| Compound | Space group | Case | Theory | Remark | Result |
|---|---|---|---|---|---|
| theta-Ga2Cu | - | - | DFT (PBEsol) | not checked against measurements | Fermi surface area summed over both spins 31.7 Å⁻²; mean Fermi velocity 12.3 ×10⁵ m/s; density of states at the Fermi level 0.249 states/(eV atom) |
| 4H-silicon carbide | P6_3mc, No. 186 | O–B complex (O_i–B_C), 4H polytype, charge 0, spin 1/2, on the hexagonal site of C, about Cs symmetry, nucleus: Si with 1 O at 1.85 Å, 3 C at 1.86 to 1.91 Å and 1 B at 2.09 Å, 2.09 Å from the atom with the most spin | r²SCAN on HSE06 geometries | this charge is never the stable one | net spin on the atom (in its Voronoi cell) 0.140 electrons |
| bare Mo(110) | - | reaction Et* → CH2=CH2* + H* (ligand's decomposition on a metal; following C2H6 → Et* + H), 1.12 nm² cell | rev-vdW-DF2//r²SCAN+rVV10 | not checked against measurements | reaction energy -0.05 eV; reaction energy (to the product, at the best site found) -0.57 eV |
| monoclinic hafnium oxide | P2_1/c, No. 14 | substitutional Se impurity at the O site (Se_O), at the O site with 3 Hf neighbors (average distance 2.08 Å), spin moment 0 μB in the +6 charge state and 1 μB in the +5 charge state, with the +5 charge state in a metastable structure | DD-r²SCAN | it has rearranged away from the named sites; one charge is never the lowest (negative U); an unsure charge correction; such values missed their lab check | emission width at 0 K (electron capture at charge +6) 0.49 eV |
| interstitial O in amorphous In-Ga-Zn oxide (In:Ga:Zn = 1:3:6) | - | charge 0, as a peroxide ion, with O bonded to Ga at 1.93 Å, Ga at 1.95 Å, and O bonded to Zn at 1.97 Å, Zn at 2.05 Å | DFT (r2SCAN) | a learned potential made the glass | O-O bond length 1.480 Å; highest harmonic wavenumber of the defect's atoms, with the host held 884 cm-1; mean Bader charge of that O -0.71 e |
| P21/c Hf0.75Zr0.25O2 with 6.25% of the cations replaced by Ga, charge-balanced by O vacancies at 1.56% site concentration | - | 0 GPa, Hf23Zr7Ga2O63 quasirandom supercell, single configuration | DFT (r2SCAN) | - | mean static permittivity (at fixed strain) 18.0; lowest principal static permittivity (at fixed strain) 15.3; middle principal static permittivity (at fixed strain) 18.6; highest principal static permittivity (at fixed strain) 20.3 |
| SiF2CH3 adsorbed at the Ru/Si-terminated (110) face of CsCl-type RuSi | - | - | rev-vdW-DF2 | - | shortest bond from adsorbate Si to surface Ru 2.42 Å; C-H bond length within the adsorbate 1.10 Å; C-Si bond length within the adsorbate 1.86 Å; Si-F bond length within the adsorbate 1.63 Å |
| H_i point defect near the interface of a-HfO2 on a-In3GaZn2O8 | - | site in a-In3GaZn2O8 at 3.0 Å from interface no. 1, bound to 1 O in the +1 state and to 1 Hf plus 1 Zn in the -1 state | TASK | one site in one model; a metastable level in HSE06; the glass itself may hold the carrier; its depth differs with its charge; the same calculation in HSE06 missed its lab check | transition level above valence band of amorphous In3GaZn2O8 (0/-1) 0.03 eV |
| InGaZnO4 in a low-density amorphous state at 4.75 g/cm³ | - | In atom (bonded to 5 O; to 6 O without the defect; 2.43 Å from the defect) at an O vacancy (charge +2; the missing O was bonded to 1 In and 2 Ga; nearest metals Ga at 1.9 Å, Ga at 2.0 Å, In at 2.4 Å, Ga at 3.3 Å and Ga at 3.5 Å) | DFT (r2SCAN) | such values missed their lab check, which had only other elements; a learned potential made the glass | quadrupole coupling C_Q of ¹¹⁵In -69 MHz; field-gradient asymmetry η 0.71 |
| CoCp(CO)2 adsorbed on bare α-quartz SiO2(0001), closed by siloxane bridges | - | coverage 0.70 per nm², intact | RPBE-D3//r²SCAN+rVV10 | not checked against measurements | adsorption energy (negative if bound) -0.51 eV |
| rhombohedral yttrium oxyfluoride | - | substitutional Zn impurity at the Y site (Zn_Y) | DFT (r2SCAN) | this charge state isn't settled | Bader charge of the Zn atom (defect charge +2) 1.42 e; Bader charge of the Zn atom (defect charge -3) 0.17 e |
| gaseous ZrCpF2 | - | name: (cyclopentadienyl)difluorozirconium | PBE0-D3(BJ)//ωB97X-D3(BJ) | not checked against measurements | vertical ionization energy 6.88 eV; adiabatic ionization energy 6.77 eV; vertical electron affinity 0.28 eV; adiabatic electron affinity 0.37 eV; anion vertical detachment energy 0.43 eV |
| TiF4/SiH2I2 thermal ALD process for TiSi2 on Si-terminated TiSi2(111) (C54 phase) | - | doses: 10 Pa for 2 s then 100 Pa for 10 s, with 5 s purges | a mean-field microkinetic model on rev-vdW-DF2 (worse than guessing on published processes) | this model missed its lab check; some by-products' volatility is assumed; saturation is unsure, as dense layers rebuild the surface; self-limited growth | net Si growth per cycle (300 °C) 0.54 atoms/nm²; net Ti growth per cycle (300 °C) 0.27 atoms/nm² |
| (-111) face of β-ZrF4 | - | reaction Zr(C2H5)* + F* + Zn(C2H5)2(g) → Zr(C2H5)2* + ZnF(C2H5)(g) at a top Zr atom (originally bonded to 6 F), surface unit cell of 1.80 nm² | RPBE//r²SCAN+rVV10 | not checked against measurements | reaction energy of the ligand's uptake 1.77 eV |
| Li adatom on free-standing single-layer hexagonal BN with a four-atom vacancy (one N plus its three nearest neighbours) and 6 O-substituted rim atoms | - | - | r²SCAN+rVV10 | this method missed its lab check | binding energy (at its deepest site, against the free atom, positive if bound) 0.98 eV; energy relative to bulk Li (at its deepest site) 0.64 eV; energy relative to an adatom on the pristine sheet (at its deepest site) -0.83 eV |
| Ti(NMe2)4 adsorbed on bare β-Ga2O3(010) | - | coverage 0.73 per nm², intact | HSE06-D3//r²SCAN+rVV10 | not checked against measurements; partly dissociated, with a bond stretched by over 18%; the surface is metastable, as it has a lower form; a bond of the surface opens | adsorption energy (negative if bound) -4.99 eV |
| the gas-phase dissociation VOCl3 → VOCl2 + Cl | - | - | B2GP-PLYP-D3(BJ)//ωB97X-D3(BJ) | not checked against measurements | bond dissociation energy at 0 K 3.82 eV |
| LaNi | Cmcm | r2SCAN structure, axes a < c < b | HSE06 + Boltzmann transport with a constant mean free path | the same calculation in r2SCAN missed its lab check; so anisotropic that a polycrystal's value can lie far from the mean | ordinary weak-field Hall coefficient at 295 K (negative if electron-like) (field along a) -2.64 ×10⁻¹⁰ m³/C; ordinary weak-field Hall coefficient at 295 K (negative if electron-like) (field along b) 0.229 ×10⁻¹⁰ m³/C; ordinary weak-field Hall coefficient at 295 K (negative if electron-like) (field along c) -0.735 ×10⁻¹⁰ m³/C; ordinary weak-field Hall coefficient at 295 K (negative if electron-like) (averaged over directions) -1.05 ×10⁻¹⁰ m³/C |
| CsCl-type RhMg | Pm-3m, No. 221 | - | RPBE | not checked against measurements | Fermi surface area summed over both spins 37.9 Å⁻²; mean Fermi velocity 7.25 ×10⁵ m/s; density of states at the Fermi level 0.531 states/(eV atom) |
| gaseous Fe(mmp)3 | - | mmp: 1-methoxy-2-methyl-2-propoxo | ωB97M-V//PBE0-D3(BJ) | - | ground-state spin multiplicity 6 |
| gaseous AlH2(Me-amd) | - | Me-amd: N,N'-dimethylacetamidinate | PBE0-D3(BJ) | - | shortest Al-N distance (centre to ligand) 1.928 Å; longest Al-N distance (centre to ligand) 1.931 Å; Al-H distance (centre to ligand) 1.593 Å; intrinsic atomic orbital charge on the central Al 0.83 e; Bader charge on the central Al 2.34 e |
| hexagonal Ta9Ni2S6 | P-62m, No. 189 | r2SCAN-relaxed structure | DFT (PBEsol) | - | mean Fermi velocity 2.05 ×10⁵ m/s |
| amorphous Ga-Zn oxide (Ga:Zn = 1:2) | - | Zn atom (bonded to 4 O at 1.95 to 2.02 Å), defect-free, quenched sample 2 | HSE06 on r²SCAN geometries | such values missed their lab check; a learned potential made the glass | quadrupole coupling C_Q of ⁶⁷Zn 7.3 MHz |
| SrRu4Sb12 | Im-3 | r2SCAN structure | HSE06 + Boltzmann transport with a constant relaxation time | the same calculation in r2SCAN missed its lab check on Hall coefficients for a constant mean free path; may not be converged | ordinary weak-field Hall coefficient at 295 K (negative if electron-like) -1.37 ×10⁻¹⁰ m³/C |